Simulation summary

We ran r2SCAN on the face-centered cubic gold(111) surface (top layer Au, then Au) and found that its tensile surface stress averaged over directions is 3.5 N/m.

We ran r²SCAN+rVV10 on the K3BP2(11-1) surface (space group No. 15) (top layer K, then P) and found that its tensile surface stress averaged over directions is 0.2 N/m.

When the (110) surface of Ti2Si2O7 (space group C2/m) (ending in 2 O over Ti) is calculated with r²SCAN+U, the tensile surface stress averaged over directions is 2.5 N/m.

We ran r²SCAN+rVV10 on a (10-1) slab of lithium barium gallium sulfide (LiBa2GaS4) (space group No. 11) (top layer Li, then Ba) and found that its tensile surface stress averaged over directions is 0.3 N/m.